Simulation summary

a (001)-oriented AsIrTe surface (space group P2_1/c, monoclinic) (t_film = 12.4 Å) was studied in LAK, where its electron affinity (EA) equals 4.48 eV.
GeP2Se3Y6 (space group P-1, triclinic) was studied in DFT (r2SCAN), where its lattice constant a equals 4.064 Å, its b lattice parameter equals 8.188 Å and its length of lattice vector c equals 9.138 Å.
Within hybrid DFT (HSE06), the (010) surface of Ca2ScSbO6 (space group P21/c) (5.6 Å film) is found to have a mean nearest-neighbor separation of 1.986 Å, a separation of the film's two opposite outermost atomic planes of 4.868 Å and a separation of the closest pair of atoms of 1.892 Å.
Within DFT (r2SCAN), a (100)-oriented GeNbTi surface (space group P4/nmm, tetragonal) (t_film = 10.8 Å) is found to have a D(E) averaged from about 0.2 eV below to about 0.2 eV above E_F of 0.763 states/eV per atom.
Within DFT (r2SCAN), a (100)-oriented Al2Y8Zn surface (space group C2/m, monoclinic) (t_film = 8.8 Å) is found to have a mean nearest-neighbor separation of 2.987 Å, a separation of the film's two opposite outermost atomic planes of 6.843 Å and a separation of the closest pair of atoms of 2.981 Å.
A chromium dopant on a niobium site (site 2 of 2) in Mo2Nb2S3Se5 (space group P3m1, trigonal) (on 1 of 6 sublattice sites) was studied in rVV10 (remark: doubtful), where its total spin moment per cell equals 1.886 Bohr magnetons.
A (11-20) thin film of CdInPSe (film thickness ~8 Å, plane indexed on the ordered lattice) was studied in WC, where its IP equals 5.49 eV.
a (101)-oriented tetragonal SiU3 surface (t_film = 4.8 Å) was studied in DFT (PBEsol), where its D(E) averaged from about 0.2 eV below to about 0.2 eV above E_F equals 2.774 states/eV per atom.
Within EV93, a sheet of In4S3Se3 (space group Pm) (2 layers) (remark: doubtful: the gap is so narrow that the bands may be crossed or inverted) is found to have a calculated lowest direct band-gap energy E_dir of 0.143 eV.
Within DFT (PBEsol), a (11-20)-oriented B2GeNb4Sn surface (space group P-6m2, hexagonal) (t_film = 4.9 Å) is found to have a work function Φ of 3.95 eV.
Within MACE-MPA-0+D3(BJ) (machine-learned potential), ordered ZnSe0.5Te0.5 (space group Cm, monoclinic) is found to have a G_Hill of 22.59 GPa, an E_Hill of 59.76 GPa, a VRH Poisson's ratio of 0.323, a longitudinal sound speed in the polycrystalline material of 3.963 km/s, an isotropic aggregate V_S of 2.028 km/s and a Debye temperature Θ_D from the average sound velocity of 229.8 K.
Pb substituting for In (site 4 of 6) in In6AlSb7 (space group Cm) (1 in 18) was studied in DFT (PBEsol) (remark: doubtful), where its total spin moment per cell equals 0.347 Bohr magnetons and its largest local magnetic moment (spin contribution) equals 0.030 Bohr magnetons.
Within PET-OMat-S (machine-learned potential), a copper dopant on a cobalt site (site 1 of 2) in Co3Mn4Ru (space group Pmmm, orthorhombic) (on 1 of 12 sublattice sites) is found to have a substitutional energy of 0.63 eV.
A neutral H interstitial in PtAu3 (space group C2/m) (32-atom cell, Pt-rich) was studied in r²SCAN+SOC (remark: doubtful: it includes the strain energy of another functional's geometry), where its defect formation energy equals 0.55 eV.
Ni substituting for Al in YPd2Al (space group P63/mmc) (1 in 8) was studied in DFT (PBEsol), where its D(E) averaged from about 0.4 eV below to about 0.4 eV above E_F equals 0.548 states/eV per atom.
Within DFT (r2SCAN), As2CoRhS2 (space group P2_1, monoclinic) is found to have a volume of 15.3 Å³/atom.